With PBE0-D3(BJ)//ωB97X-D3(BJ), we obtain for the gas-phase dissociation Co(SiCl3)(CO)3 → Co(CO)3 + SiCl3 (remark: not checked against measurements; the double hybrid and the other functionals disagree) a bond dissociation energy D_0 of 2.13 eV.
With ωB97M-V//ωB97X-D3(BJ), we obtain for the reaction CH$_{2}$FCHF(g) → CH$_{2}$F(g) + CHF(g) (parent molecule: 1,2-difluoroethyl radical) (remark: not checked against measurements) a bond dissociation energy D_0 of 3.74 eV.
Calculations on the gas-phase dissociation MgMe → Mg + CH3 with ωB97M-V//ωB97X-D3(BJ) (remark: not checked against measurements) yield a bond dissociation energy D_0 of 0.92 eV.
With B2GP-PLYP-D3(BJ)//ωB97X-D3(BJ), we obtain for VF$_{4}$ → VF$_{3}$ + F (gas phase) (remark: not checked against measurements; a structure keeps a stray imaginary mode) a bond dissociation energy D_0 of 4.64 eV.
With PBE0-D3(BJ)//ωB97X-D3(BJ), we obtain for the gas-phase dissociation 1,3-C4H6 → C2H3 + C2H3 (parent molecule: 1,3-butadiene) (remark: not checked against measurements) a bond dissociation energy D_0 of 4.87 eV.
Calculations on the gas-phase dissociation SnEt4 → SnEt3 + C2H5 with ωB97M-V//ωB97X-D3(BJ) (remark: not checked against measurements) yield a bond dissociation energy D_0 of 2.77 eV.
Calculations on the TiI2 + O channel of gas-phase TiOI2 dissociation with PBE0-D3(BJ)//ωB97X-D3(BJ) (remark: not checked against measurements) yield a bond dissociation energy D_0 of 6.23 eV.
Calculations on the gas-phase dissociation Mo(NtBu)H → MoH + NtBu with r2SCAN-D4//ωB97X-D3(BJ) (remark: not checked against measurements) yield a bond dissociation energy D_0 of 3.94 eV.
With r2SCAN-D4//ωB97X-D3(BJ), we obtain for InH$_{2}$(NiPr$_{2}$) → InH(NiPr$_{2}$) + H (gas phase) (remark: not checked against measurements) a bond dissociation energy D_0 of 2.89 eV.
With ωB97M-V//ωB97X-D3(BJ), we obtain for RhOF$_{2}$ → RhF$_{2}$ + O (gas phase) (remark: not checked against measurements; unsure, as CCSD(T) disagrees) a bond dissociation energy D_0 of 2.79 eV.
Calculations on the gas-phase dissociation ZrCpMe3 → ZrMe3 + Cp with PBE0-D3(BJ)//ωB97X-D3(BJ) (remark: not checked against measurements) yield a bond dissociation energy D_0 of 4.33 eV.
With r2SCAN-D4//ωB97X-D3(BJ), we obtain for IrFCl$_{2}$ → IrFCl + Cl (gas phase) (remark: not checked against measurements) a bond dissociation energy D_0 of 2.77 eV.
Calculations on SiOF(OH) → SiO(OH) + F (gas phase) with ωB97M-V//ωB97X-D3(BJ) (remark: not checked against measurements) yield a bond dissociation energy D_0 of 6.31 eV.
Calculations on the reaction Sb(CF$_{3}$)$_{3}$(g) → Sb(CF$_{3}$)$_{2}$(g) + CF$_{3}$(g) with r2SCAN-D4//ωB97X-D3(BJ) (remark: not checked against measurements) yield a bond dissociation energy D_0 of 2.17 eV.
With CCSD(T)//ωB97X-D3(BJ), we obtain for FeH(CO) → Fe(CO) + H (gas phase) (remark: not checked against measurements; a ground state's spin is unsure) a bond dissociation energy D_0 of 3.23 eV.
With PBE0-D3(BJ)//ωB97X-D3(BJ), we obtain for GaHI → GaI + H (gas phase) (remark: not checked against measurements) a bond dissociation energy D_0 of 1.06 eV.
With r2SCAN-D4//ωB97X-D3(BJ), we obtain for the gas-phase dissociation Si(SiMe3)Cl2 → Si(SiMe3)Cl + Cl (remark: not checked against measurements) a bond dissociation energy D_0 of 4.06 eV.
With ωB97M-V//ωB97X-D3(BJ), we obtain for the reaction Sb(OH)$_{3}$(g) → Sb(OH)$_{2}$(g) + OH(g) (remark: not checked against measurements) a bond dissociation energy D_0 of 3.81 eV.
Calculations on the gas-phase dissociation W(CO)3(N2) → W(CO)3 + N2 with ωB97M-V//ωB97X-D3(BJ) (remark: not checked against measurements) yield a bond dissociation energy D_0 of 0.95 eV.
With ωB97M-V//ωB97X-D3(BJ), we obtain for the gas-phase dissociation Ga(SiH3)2 → Ga(SiH3) + SiH3 (remark: not checked against measurements) a bond dissociation energy D_0 of 1.43 eV.
With PBE0-D3(BJ)//ωB97X-D3(BJ), we obtain for the gas-phase dissociation TiCl(NH3) → TiCl + NH3 (remark: not checked against measurements; a ground state's spin is unsure) a bond dissociation energy D_0 of 1.11 eV.
Calculations on the gas-phase dissociation SiMeF2 → SiMeF + F with ωB97M-V//ωB97X-D3(BJ) (remark: not checked against measurements) yield a bond dissociation energy D_0 of 5.02 eV.
With r2SCAN-D4//ωB97X-D3(BJ), we obtain for the gas-phase dissociation GaH2(NHtBu) → GaH2 + NHtBu (remark: not checked against measurements) a bond dissociation energy D_0 of 3.52 eV.
With B2GP-PLYP-D3(BJ)//ωB97X-D3(BJ), we obtain for the gas-phase dissociation BeMe2 → BeMe + CH3 (remark: not checked against measurements) a bond dissociation energy D_0 of 3.88 eV.
Calculations on the gas-phase dissociation Pd(PMe3) → Pd + PMe3 with PBE0-D3(BJ)//ωB97X-D3(BJ) (remark: not checked against measurements) yield a bond dissociation energy D_0 of 2.11 eV.
Calculations on the gas-phase dissociation Zn(acac) → Zn + acac (acac: acetylacetonato) with B2GP-PLYP-D3(BJ)//ωB97X-D3(BJ) (remark: not checked against measurements) yield a bond dissociation energy D_0 of 1.82 eV.
Calculations on the RuF3 + F channel of gas-phase RuF4 dissociation with CCSD(T)//ωB97X-D3(BJ) (remark: not checked against measurements) yield a bond dissociation energy D_0 of 3.50 eV.
Calculations on the gas-phase dissociation BCl(OH)2 → BCl(OH) + OH with CCSD(T)//ωB97X-D3(BJ) (remark: not checked against measurements) yield a bond dissociation energy D_0 of 6.29 eV.
Calculations on the gas-phase dissociation AlMe2(NH2) → AlMe2 + NH2 with ωB97M-V//ωB97X-D3(BJ) (remark: not checked against measurements) yield a bond dissociation energy D_0 of 4.77 eV.
With B2GP-PLYP-D3(BJ)//ωB97X-D3(BJ), we obtain for GeCl(OH) → Ge(OH) + Cl (gas phase) (remark: not checked against measurements) a bond dissociation energy D_0 of 4.26 eV.
With B2GP-PLYP-D3(BJ)//ωB97X-D3(BJ), we obtain for the gas-phase dissociation Ge(allyl)Me3 → Ge(allyl)Me2 + CH3 (remark: not checked against measurements) a bond dissociation energy D_0 of 3.37 eV.
With r2SCAN-D4//ωB97X-D3(BJ), we obtain for the dissociation of gaseous MoS into Mo and S atoms (remark: not checked against measurements) a bond dissociation energy D_0 of 3.83 eV.